With HSE06 ΔSCF, we obtain for a Hf atom (bonded to 6 O at 1.99 to 2.15 Å; 4.2 Å into the amorphous HfO2 from the SiO2/HfO2 interface nearest the channel's upper face) in a stack of HfO2/SiO2 on Si(001) (model 2) (remark: atoms' shifts narrowly missed their lab check; one small model of the interface; a final state kept from drawing electrons into an empty level; the frozen core made Hf's shifts 21% too large in test molecules) an EB − ⟨EB⟩ for Hf 4f (average taken inside the amorphous HfO2) of -0.26 eV.